## CoSi₂ (fluorite, C1), Σ11 (113)[1-10] symmetric tilt GB, Al on Si site, Γ = 1/0.94 atoms/nm²
PBEsol results
remark: not checked against measurements; the fracture surfaces are metastable
Rice-Wang change in the work of separation per solute atom (negative if embrittling) (solute left where the cleavage finds it): 0.35 eV

## F at the W(001)/TiN(001) coincidence interface, areal solute density 1/0.80 nm⁻², commensurate 8:9 surface cells, θ = 45°, ε(TiN) = -0.2%, -0.2%
PBEsol results
remark: the same calculation in r2SCAN missed its lab check; an idealized interface, with no sites tried inside the TiN
Rice-Wang change in the work of separation per solute atom (negative if embrittling) (solute on the TiN fracture surface): -1.49 eV

## O at the Σ11 (113)[1-10] symmetric tilt grain boundary in fcc Al, one solute atom per 0.93 nm²
r2SCAN results
remark: only its sign was checked against measurements
Rice-Wang change in the work of separation per solute atom (negative if embrittling) (solute at its most stable site on either fracture surface): -0.45 eV
change in the work of separation per area (solute at its most stable site on either fracture surface): -0.08 J/m²

## W at the (11-23)[1-100] symmetric tilt grain boundary in hcp Ru, one solute atom per 0.83 nm²
RPBE results
remark: only its sign in r2SCAN was checked against measurements
Rice-Wang change in the work of separation per solute atom (negative if embrittling) (solute at its most stable site on either fracture surface): -0.02 eV

## O at the coincidence interface between Ru(0001) and bcc Ta(110), 1 solute per 0.76 nm², 6:5 surface unit cell match, twist angle 19.5°, Ta strain 0.2% and -1.8%
RPBE results
remark: the same calculation in r2SCAN missed its lab check; an idealized interface, with no sites tried inside the Ta; the conductor would break within itself first
Rice-Wang change in the work of separation per solute atom (negative if embrittling) (solute on the Ru fracture surface): 0.24 eV

## Si at the Σ3 (111)[1-10] symmetric tilt grain boundary in bcc Mo, one solute atom per 0.69 nm²
r2SCAN results
remark: only its sign was checked against measurements
Rice-Wang change in the work of separation per solute atom (negative if embrittling) (solute left where the cleavage finds it): 0.28 eV
change in the work of separation per area (solute left where the cleavage finds it): 0.07 J/m²

## Al-site P at the commensurate Al₃Sc(111)/TaN(0001) heterointerface, with TaN in the WC structure type and Ta-terminated, areal solute density 1/0.87 nm⁻², commensurate 1:4 surface cells, θ = 0°, ε(TaN) = -1.6%, -1.6%
PBEsol results
remark: the same calculation in r2SCAN missed its lab check; an idealized interface, with no sites tried inside the TaN; the conductor would break within itself first
Rice-Wang change in the work of separation per solute atom (negative if embrittling) (solute on the Al3Sc fracture surface): -0.70 eV

## aluminum impurity at the asymmetric Σ9 CSL boundary on (111)/(-1-15), tilted about [1-10], in fcc Cu, Γ = 1/1.00 atoms/nm²
PBEsol results
remark: only its sign in r2SCAN was checked against measurements
Rice-Wang change in the work of separation per solute atom (negative if embrittling) (solute at its most stable site on either fracture surface): 0.01 eV

## Ag substituting for Al at the Σ3 (112)[1-10] symmetric tilt grain boundary in CsCl-type RuAl, one solute atom per 0.87 nm²
RPBE results
remark: not checked against measurements; a lower, rearranged form isn't counted
Rice-Wang change in the work of separation per solute atom (negative if embrittling) (solute left where the cleavage finds it): -1.06 eV

## P substituting for Mo at the tetragonal MoSi₂(110)/Ta-terminated WC-type TaN(0001) coincidence interface, areal solute density 1/0.71 nm⁻², commensurate 4:9 surface cells, θ = 0.1°, ε(TaN) = 2.8%, 2.5%
RPBE results
remark: the same calculation in r2SCAN missed its lab check; an idealized interface, with no sites tried inside the TaN; the conductor would break within itself first
Rice-Wang change in the work of separation per solute atom (negative if embrittling) (solute on the MoSi2 fracture surface): -0.57 eV

## atom of sulfur replacing nickel at the coincidence interface joining the (110) face of NiAl to the (0001) face of ruthenium, 1 solute per 0.93 nm², 8:15 surface unit cell match, twist angle 30°, Ru strain -0.2% and -2.2%
PBEsol results
remark: the same calculation in r2SCAN missed its lab check; an idealized interface, with no sites tried inside the Ru; the conductor would break within itself first
Rice-Wang change in the work of separation per solute atom (negative if embrittling) (solute on the Ru fracture surface): -1.95 eV

## silicon substituted for aluminum at the (101)[010] symmetrical tilt grain boundary in theta-CuAl₂, Γ = 1/0.92 atoms/nm²
r2SCAN results
remark: not checked against measurements; a lower structure of the clean boundary exists
Rice-Wang change in the work of separation per solute atom (negative if embrittling) (solute at its most stable site on either fracture surface): -0.34 eV
change in the work of separation per area (solute at its most stable site on either fracture surface): -0.06 J/m²
free-surface segregation energy from a substitutional site in bulk CuAl2 (negative if bound) (solute at its most stable site on either fracture surface): -0.40 eV